reduced-density amorphous InGaZnO4 (ρ = 5.24 g cm⁻³), Ga atom (neighbours O at 1.83, 1.84 and 1.86 Å; nearest metal Ga at 3.06 Å; 1.82 Å from the defect) with the most spin in its sphere at an O vacancy (charge +1; the missing O was bonded to 2 In and 1 Ga; nearest metals Ga at 1.8 Å, In at 2.3 Å, In at 2.4 Å, Ga at 3.2 Å and In at 3.4 Å)
functional: LAK on r²SCAN geometries
remark: a learned potential made the glass; this form is never the stable one in HSE06
net s spin on the atom (in its PAW sphere): 0.109 electrons
net p spin on the atom (in its PAW sphere): 0.100 electrons
net d spin on the atom (in its PAW sphere): 0.007 electrons